Formula, Case, Functional, Nearest-neighbor H–Ge distance [Å], Radial force constant of the shortest H–Ge pair [eV/Å²], 5th to 6th shortest H–O interatomic distance [Å], k_stretch(H–O) for the 5th–6th nearest O [eV/Å²], H–Ge distance (2nd to 3rd nearest Ge atoms) [Å], Bond-stretching force constant between hydrogen and each of its 2nd to 3rd closest germanium atoms [eV/Å²]
rutile GeO2, "interstitial hydrogen atom, net charge +1 e", r2SCAN meta-GGA, 2.27, 3.1, 2.28, -0.4, 2.40, 2.5